First-principles data

PBEsol+DMFT predicts that Cr2TiO4 [No. 15] has a maximum long-time d-shell magnetic moment in the paramagnetic phase of 3.848 μ_B and a largest unscreened (instantaneous) d-shell local moment of 3.914 μ_B. PET-OMat-S (machine-learned potential) predicts that K2SnBr4(100) [No. 12] (12.4 Å film) has a surface formation energy of 0.07 J m-2. HSE predicts that the (100) surface of RuPd2NiGe2 [P42/nmc] (3.7 Å film) has an E_vac − E_F of 4.71 eV. MACE-MPA-0 (machine-learned potential) predicts that Y_{Ba} in tetragonal barium titanate [No. 99] (1 in 8) has a substitution energy E_sub of -1.08 eV. TM gives Y2InN [Cmcm] a DOS within ~0.2 eV of E_F of 0.693 states/eV per atom. N12 predicts that Pd3NiS8 [No. 166] has a calculated energy band gap of 0.18 eV. HSE gives HgZnSSe [No. 6] a unit cell dimension a of 6.691 Å, a lattice parameter b of 4.081 Å, a unit-cell parameter c of 7.150 Å, a volumetric mass density of 6.412 g/cm3, a mean nearest-neighbour distance of 2.437 Å and a conventional-cell β of 90.04 °. r²SCAN predicts that SnSi2Ge3(010) [No. 36] (10.5 Å film, hydrogen-capped) has a surface formation energy with respect to the bulk and H2 molecules of 0.194 J m-2. GGA-PBEsol gives a (001) thin film of RhPt2Bi4 (about 12 Å thick (on the ordered crystal's own axes), with Sb for the outermost Bi) an E_vac − E_F of 4.64 eV. In the lab, undoped ZnS (phase not stated) shows a band gap of 3.68 eV (bulk, approximate value). HSE gives Sb_{Zn} (site 2 of 5) in 15R-zinc sulfide (20% Sb) a calculated largest energy gap near the Fermi level of 0.445 eV and a calculated E_LUMO − E_HOMO of 0.000 eV. HSE predicts that TiRhAs(10-10) [No. 189] (22.3 Å film) (remark: doubtful: it includes the strain energy of another functional's geometry) has a surface formation energy of 2.07 J m-2. SOGGA11 predicts that Cd_{In} in Sc3In2Te6 [No. 12] (1 in 6) (remark: doubtful: it includes the strain energy of another functional's geometry) has a substitution energy E_sub of -0.12 eV. r2SCAN+rVV10 gives Ag substituting for Zn in Sc4Co3Zn [P4/mmm] (1 in 4) (remark: doubtful: it includes the strain energy of another functional's geometry) a substitution energy E_sub of 0.19 eV. GGA-PBEsol gives V_{In}^{0} (next to 4 N) in In4N2PAs [No. 156] (32-atom cell, from the pure elements) a formation enthalpy of 4.11 eV. r²SCAN predicts that TiTeSe4O12 [P-1] has a m_e* of 1.78 mₑ. MACE-MPA-0 (machine-learned potential) predicts that CoZnSn [Ama2] has a Voigt–Reuss–Hill shear modulus of 45.91 GPa, a Young's modulus (Voigt–Reuss–Hill average) of 117.9 GPa, a Voigt-Reuss-Hill Poisson ratio ν_VRH of 0.284, an aggregate compressional wave velocity V_P of 4.421 km/s, a polycrystalline transverse sound velocity of 2.429 km/s and a θ_D from elastic constants of 311.8 K. PET-OMat-S (machine-learned potential) predicts that NaCaClBr2 [No. 63] has a volume per atom of 28.9 A^3/atom. vdW-DF2 gives the (101) surface of Co3PdNi2 [P4/mmm] (4.9 Å film) a DOS within ~0.2 eV of E_F of 1.218 states/eV per atom, a DOS spin polarization near E_F of -76.97 % and a maximum atom-resolved spin moment of 1.891 μ_B. optB88-vdW predicts that NbNi14Zn [No. 123] has a DOS within ~0.4 eV of E_F of 1.363 states/eV per atom, a DOS spin polarization near E_F of -37.31 % and a maximum atom-resolved spin moment of 0.671 μ_B. GGA-PBEsol gives FePt2Au(11-20) [No. 166] (6.9 Å film) a net magnetization of 0.95 μB per atom. GGA-PBEsol gives SrTiNiAs2(100) [No. 119] (5.9 Å film) (remark: doubtful) a DOS spin polarization near E_F of 7.57 %. HSE12 gives a 2D slab of NbSe2I2 [No. 12] (1 layer) an EA of 3.67 eV. r2SCAN+SOC predicts that HoCuAs2 [No. 129] has a net magnetization of 0.96 μB per atom. When bulk Mn2B (phase not stated) is measured, the band gap is 0 eV (a metal, no gap). PBEsol+DMFT predicts that dimanganese boride(010) [No. 70] (3.5 Å film) has a calculated energy band gap of 0.00 eV.